Calculated properties

orthorhombic Mo2P4TaZr [Pmm2] was studied in DFT-HSE06, where its formation energy equals -0.96 eV atom⁻¹.
Within vdW-DF-cx, orthorhombic AgMo [Amm2] (remark: doubtful: it includes the strain energy of another functional's geometry) is found to have a formation energy of 0.47 eV atom⁻¹.
Within DFT-PBEsol, trigonal PtY3Zn2 [P-3m1] is found to have a formation energy of -0.65 eV atom⁻¹.
Within DFT-HSE06, Nb4Mo [I4/m] (remark: doubtful: it includes the strain energy of another functional's geometry) is found to have a formation energy of -0.06 eV atom⁻¹.
orthorhombic CaSrTe3Zn [Cmcm] was studied in DFT-PBEsol, where its formation energy equals -1.22 eV atom⁻¹.
Within DFT (LDA), orthorhombic AgInSr [Imm2] (remark: doubtful: it includes the strain energy of another functional's geometry) is found to have a formation energy of -0.41 eV atom⁻¹.
orthorhombic AsBiCdSn [I2_12_12_1] was studied in PBEsol+D3(BJ) (remark: doubtful: it includes the strain energy of another functional's geometry), where its formation energy equals 0.12 eV atom⁻¹.
tetragonal CuGa6La [P4/mmm] was studied in DFT-HSE06, where its formation energy equals -0.44 eV atom⁻¹.
Within DFT-PBEsol, tetragonal ordered Ag2MgIn0.5Ga0.5 [P4/mmm] is found to have a formation energy of -0.18 eV atom⁻¹.
HfZr2VN4 [P2/m] was studied in DFT-HSE06, where its formation energy equals -1.72 eV atom⁻¹.
Within DFT-PBEsol, hexagonal C3Nb2Ta [P-6m2] is found to have a formation energy of -0.22 eV atom⁻¹.
Within DFT-HSE06, orthorhombic pentacopper silicide [Cmmm] is found to have a formation energy of -0.04 eV atom⁻¹.
Within DFT-HSE06, TiNb2V [F-43m] is found to have a formation energy of 0.13 eV atom⁻¹.
orthorhombic copper antimony ditelluride [Pnma] was studied in DFT-PBEsol, where its formation energy equals -0.04 eV atom⁻¹.
orthorhombic nickel digermanide [Pnnm] was studied in PET-OMat-S (machine-learned potential), where its formation energy equals -0.13 eV atom⁻¹.
Be2Si2Bi3Sb [C2] was studied in PET-OMAD-S (machine-learned potential), where its formation energy equals 0.27 eV atom⁻¹.
Within DFT-r2SCAN, tetragonal ordered Cs0.5K0.5MgSb0.25As0.75 [I4mm] is found to have a formation energy of -0.80 eV atom⁻¹.
Within mBEEF, orthorhombic HfMoN2 [Pmma] (remark: doubtful: it includes the strain energy of another functional's geometry) is found to have a formation energy of -1.04 eV atom⁻¹.
tetragonal CN3Nb3Ti [P4mm] was studied in PET-OMAD-S (machine-learned potential), where its formation energy equals -1.23 eV atom⁻¹.
Within rSCAN, tetragonal As2BaNbRh [I-4m2] (remark: doubtful: it includes the strain energy of another functional's geometry) is found to have a formation energy of -0.92 eV atom⁻¹.
tetragonal ordered Cd0.2Zn0.8S0.2Se0.8 [I-4m2] was studied in r²SCAN+D3(BJ) (remark: doubtful: it includes the strain energy of another functional's geometry), where its formation energy equals -0.83 eV atom⁻¹.
Within DFT-HSE06, orthorhombic IrV5 [Cmmm] is found to have a formation energy of -0.41 eV atom⁻¹.
orthorhombic Pb4S4SeSr [Imm2] was studied in r²SCAN+rVV10+SOC, where its formation energy equals -0.98 eV atom⁻¹.
orthorhombic HfS2Se2Sn [Imm2] was studied in DFT-r2SCAN, where its formation energy equals -1.02 eV atom⁻¹.